Computed values

crystal  symmetry  system  theory  remark  result
inverse Heusler Mn2RuSn  F-43m, cubic  Ge(Sn), 1 out of 8  r2SCAN  doubtful: the run may have ended in a false, metastable or unconverged electronic or spin state  electronic density of states near the Fermi level (within about 0.4 eV) 0.435 states/eV per atom; spin polarization P close to the Fermi level 15.46 %; total spin moment ms of the cell 63.98 μB; largest on-site spin moment 4.000 μB
YNi2Ga  R-3m, rhombohedral  (11-20) surface, 12.3 Å thick layer  r2SCAN  -  E_surf 1.7 J/m²
RaAs2O6  P-31m, trigonal  V(As)^{×}, supercell of 27 atoms  optB88-vdW  -  total spin moment ms of the cell 5 μB; largest on-site spin moment 0.581 μB
PdPtSe4  P2_1/c, monoclinic  -  PBEsol  -  cell volume per atom 19 Å³ per atom